First-principles data

rev-vdW-DF2 predicts that the elementary step SiH(CH3)3* → SiH(CH3)2* + CH3* on Ir(111) at an F precoverage of 11.6 nm⁻² (1.03 nm² cell) (remark: this method missed its lab check on clean surfaces' barriers; any barrier to entering the layer is left out; only an estimate, as no saddle converged) has an apparent activation energy relative to the gas-phase reactant of -1.69 eV. RPBE//rev-vdW-DF2 predicts that the decomposition of surface-bound MoOCl3 to surface-bound MoOCl2 and Cl on Mo(110) with 10.7 coadsorbed CO per nm² (1.12 nm² cell) (remark: the saddle has no imaginary mode on a rigid slab; the top lies below the separated reactants or products) has an apparent activation energy relative to the gas-phase reactant of 2.67 eV and a transition-state energy relative to that on the clean surface, both referenced to the gas phase of 5.68 eV. RPBE//rev-vdW-DF2 gives the reaction Rh(EtCp)(chd)* → Rh(chd)* + (EtCp)* on Rh(211) precovered with 7.3 CO per nm² (1.78 nm² cell, chd: 1,3-cyclohexadiene) (remark: the barrier may be far too high, as the path may not begin at the reactant's lowest pose; a lower path may have been missed) an apparent activation energy relative to the gas-phase reactant of 3.48 eV. RPBE//rev-vdW-DF2 predicts that the decomposition of surface-bound CH3OH to surface-bound CH2OH and H on Ru(0001) with 5.9 coadsorbed CO per nm² (1.02 nm² cell) (remark: any barrier to entering the layer is left out) has an apparent activation energy relative to the gas-phase reactant of 0.96 eV.